Calculated properties

[r²SCAN+rVV10] BuSH adsorbed on Ir(111), with a quarter layer of O in fcc hollows (2×2), molecular adsorbate, areal density 0.98 nm⁻²: surface distortion energy = 0.16 eV, E_def(adsorbate) = 0.08 eV, interaction energy of the deformed adsorbate and surface = -2.28 eV, nonlocal dispersion contribution to the adsorption energy = -0.62 eV
[r²SCAN+rVV10] PhSH adsorbed on TiN(111), with a full layer of O in the places of the next N, molecular adsorbate, areal density 1.08 nm⁻² (remark: an idealized termination): surface distortion energy = 0.02 eV, E_def(adsorbate) = 0.00 eV, interaction energy of the deformed adsorbate and surface = -0.70 eV, nonlocal dispersion contribution to the adsorption energy = -0.49 eV
[r²SCAN+rVV10] GaEt3 adsorbed on bare α-quartz SiO2(0001), closed by siloxane bridges, molecular adsorbate, areal density 0.70 nm⁻²: surface distortion energy = 0.01 eV, E_def(adsorbate) = 0.02 eV, interaction energy of the deformed adsorbate and surface = -0.67 eV, nonlocal dispersion contribution to the adsorption energy = -0.44 eV
[r²SCAN+rVV10] RuCpEt(CO)2 adsorbed on bare Cu(111), coverage 1.14 per nm², intact: surface distortion energy = 0.01 eV, E_def(adsorbate) = 0.03 eV, interaction energy of the deformed adsorbate and surface = -0.85 eV, nonlocal dispersion contribution to the adsorption energy = -0.59 eV
[r²SCAN+rVV10] MeOH adsorbed on amorphous Al2O3 with 7.2 OH per nm², molecular adsorbate, areal density 0.90 nm⁻² (remark: one small patch, and a learned potential made the glass; the surface is metastable, as it has a lower form): surface distortion energy = 0.32 eV, E_def(adsorbate) = 0.03 eV, interaction energy of the deformed adsorbate and surface = -1.45 eV, nonlocal dispersion contribution to the adsorption energy = -0.17 eV, zero-point energy change upon adsorption (ΔZPE) = 0.09 eV, highest harmonic vibrational frequency of the adsorbate = 3738 cm-1
[r²SCAN+rVV10] SiMe3Cl adsorbed on 4H-SiC(0001), with one OH on each top Si atom, molecular adsorbate, areal density 1.02 nm⁻² (remark: an idealized termination): surface distortion energy = 0.03 eV, E_def(adsorbate) = 0.01 eV, interaction energy of the deformed adsorbate and surface = -0.43 eV, nonlocal dispersion contribution to the adsorption energy = -0.29 eV
[r²SCAN+rVV10] CO adsorbed on the clean m-HfO2(001) surface, molecular adsorbate, areal density 0.95 nm⁻² (remark: the surface is metastable, as it has a lower form; a bond of the surface opens): surface distortion energy = 1.82 eV, E_def(adsorbate) = 0.89 eV, interaction energy of the deformed adsorbate and surface = -4.14 eV, nonlocal dispersion contribution to the adsorption energy = -0.20 eV, zero-point energy change upon adsorption (ΔZPE) = 0.11 eV, highest harmonic vibrational frequency of the adsorbate = 1461 cm-1
[r²SCAN+rVV10] MeOH adsorbed on bare rutile SnO2(110), molecular adsorbate, areal density 0.78 nm⁻²: surface distortion energy = 0.37 eV, E_def(adsorbate) = 0.37 eV, interaction energy of the deformed adsorbate and surface = -2.65 eV, nonlocal dispersion contribution to the adsorption energy = -0.25 eV, zero-point energy change upon adsorption (ΔZPE) = 0.02 eV, highest harmonic vibrational frequency of the adsorbate = 3140 cm-1
[r²SCAN+rVV10] H2S adsorbed on bare TaC(100), coverage 0.78 per nm², intact: surface distortion energy = 0.08 eV, E_def(adsorbate) = 0.00 eV, interaction energy of the deformed adsorbate and surface = -0.87 eV, nonlocal dispersion contribution to the adsorption energy = -0.21 eV, zero-point energy change upon adsorption (ΔZPE) = 0.07 eV, highest harmonic vibrational frequency of the adsorbate = 2629 cm-1
[r²SCAN+rVV10] BuSH adsorbed on W(110), with half a layer of O in threefold hollows (2×1), molecular adsorbate, areal density 0.88 nm⁻² (remark: at best metastable, as a reacted form is lower in r2SCAN+rVV10): surface distortion energy = 0.21 eV, E_def(adsorbate) = 0.10 eV, interaction energy of the deformed adsorbate and surface = -1.73 eV, nonlocal dispersion contribution to the adsorption energy = -0.57 eV
[r²SCAN+rVV10] EtSH adsorbed on hydroxylated hexagonal La2O3(0001), with 10.0 OH per nm², molecular adsorbate, areal density 0.83 nm⁻² (remark: one of several forms of this termination; the surface is metastable, as it has a lower form; at best metastable, as a reacted form is lower in r2SCAN+rVV10): surface distortion energy = 0.10 eV, E_def(adsorbate) = 0.03 eV, interaction energy of the deformed adsorbate and surface = -0.76 eV, nonlocal dispersion contribution to the adsorption energy = -0.29 eV
[r²SCAN+rVV10] HNMe2 adsorbed on Ge(100)-(2×1), with one H on each dimer atom, molecular adsorbate, areal density 0.78 nm⁻²: surface distortion energy = 0.01 eV, E_def(adsorbate) = 0.00 eV, interaction energy of the deformed adsorbate and surface = -0.32 eV, nonlocal dispersion contribution to the adsorption energy = -0.17 eV
[r²SCAN+rVV10] EtCOOH adsorbed on Si0.5Ge0.5(100)-(2×1), with one H on each dimer atom, coverage 0.82 per nm², intact (remark: one random arrangement of the alloy; at best metastable, as a reacted form is lower in r2SCAN+rVV10): surface distortion energy = 0.06 eV, E_def(adsorbate) = 0.01 eV, interaction energy of the deformed adsorbate and surface = -0.45 eV, nonlocal dispersion contribution to the adsorption energy = -0.30 eV
[r²SCAN+rVV10] MoCl5 on Ru(0001)-(1×1)-H with H in fcc hollow sites, molecular adsorbate, areal density 0.99 nm⁻²: surface distortion energy = 0.07 eV, E_def(adsorbate) = 0.11 eV, interaction energy of the deformed adsorbate and surface = -1.02 eV, nonlocal dispersion contribution to the adsorption energy = -0.49 eV, zero-point energy change upon adsorption (ΔZPE) = 0.00 eV, highest harmonic vibrational frequency of the adsorbate = 428 cm-1
[r²SCAN+rVV10] atomic Cl adsorbed on Si(111), with one CH3 on each top Si atom, surface coverage 0.87 /nm² (remark: the gap nearly closes, so it's sensitive to the cell and method): surface distortion energy = 0.04 eV, interaction energy of the deformed adsorbate and surface = -1.09 eV, nonlocal dispersion contribution to the adsorption energy = -0.07 eV, zero-point energy change upon adsorption (ΔZPE) = 0.01 eV
[r²SCAN+rVV10] hexafluorobutadiene adsorbed on a free monolayer of WSe2, coverage 0.66 per nm², intact: surface distortion energy = 0.00 eV, E_def(adsorbate) = 0.01 eV, interaction energy of the deformed adsorbate and surface = -0.42 eV, nonlocal dispersion contribution to the adsorption energy = -0.32 eV
[r²SCAN+rVV10] W(NtBu)2(NMe2)2 adsorbed on a free sheet of graphene, molecular adsorbate, areal density 0.77 nm⁻²: surface distortion energy = 0.00 eV, E_def(adsorbate) = 0.02 eV, interaction energy of the deformed adsorbate and surface = -0.80 eV, nonlocal dispersion contribution to the adsorption energy = -0.62 eV
[r²SCAN+rVV10] SiCl4/Re(0001), clean surface, molecular adsorbate, areal density 0.95 nm⁻² (remark: at best metastable, as a reacted form is lower in r2SCAN+rVV10): surface distortion energy = 0.05 eV, E_def(adsorbate) = 0.01 eV, interaction energy of the deformed adsorbate and surface = -0.87 eV, nonlocal dispersion contribution to the adsorption energy = -0.58 eV, zero-point energy change upon adsorption (ΔZPE) = 0.01 eV, highest harmonic vibrational frequency of the adsorbate = 611 cm-1
[r²SCAN+rVV10] H2 adsorbed on amorphous Si3N4 with 4.3 NH2 and 4.3 NH per nm², coverage 0.86 per nm², intact (remark: one small patch, and a learned potential made the glass; the surface is metastable, as it has a lower form): surface distortion energy = 0.00 eV, E_def(adsorbate) = 0.00 eV, interaction energy of the deformed adsorbate and surface = -0.10 eV, nonlocal dispersion contribution to the adsorption energy = -0.05 eV, zero-point energy change upon adsorption (ΔZPE) = 0.07 eV, highest harmonic vibrational frequency of the adsorbate = 4293 cm-1
[r²SCAN+rVV10] BCl3/Pd(111), clean surface, molecular adsorbate, areal density 0.95 nm⁻²: surface distortion energy = 0.06 eV, E_def(adsorbate) = 1.18 eV, interaction energy of the deformed adsorbate and surface = -2.85 eV, nonlocal dispersion contribution to the adsorption energy = -0.53 eV, zero-point energy change upon adsorption (ΔZPE) = -0.01 eV, highest harmonic vibrational frequency of the adsorbate = 649 cm-1
[r²SCAN+rVV10] EtNH2 adsorbed on hydroxylated anatase TiO2(001), with 4.7 terminal OH per nm², molecular adsorbate, areal density 0.78 nm⁻² (remark: the real surface's reconstruction is left out; at best metastable, as a reacted form is lower in r2SCAN+rVV10): surface distortion energy = 0.49 eV, E_def(adsorbate) = 0.02 eV, interaction energy of the deformed adsorbate and surface = -1.64 eV, nonlocal dispersion contribution to the adsorption energy = -0.29 eV
[r²SCAN+rVV10] atomic Cl adsorbed on hydroxylated β-Ga2O3(010), with 5.8 terminal OH and 5.8 bridging OH per nm², coverage 0.73 per nm²: surface distortion energy = 0.44 eV, interaction energy of the deformed adsorbate and surface = -1.44 eV, nonlocal dispersion contribution to the adsorption energy = -0.18 eV, zero-point energy change upon adsorption (ΔZPE) = 0.03 eV, highest harmonic vibrational frequency of the adsorbate = 192 cm-1
[r²SCAN+rVV10] dicobalt hexacarbonyl tert-butylacetylene adsorbed on bare monoclinic ZrO2(-111), molecular adsorbate, areal density 0.75 nm⁻² (remark: at best metastable, as a reacted form is lower in r2SCAN+rVV10): surface distortion energy = 1.55 eV, E_def(adsorbate) = 1.89 eV, interaction energy of the deformed adsorbate and surface = -5.28 eV, nonlocal dispersion contribution to the adsorption energy = -0.82 eV
[r²SCAN+rVV10] dimethylamine (DMA) on clean Ni(111), molecular adsorbate, areal density 1.20 nm⁻²: surface distortion energy = 0.12 eV, E_def(adsorbate) = 0.03 eV, interaction energy of the deformed adsorbate and surface = -1.48 eV, nonlocal dispersion contribution to the adsorption energy = -0.36 eV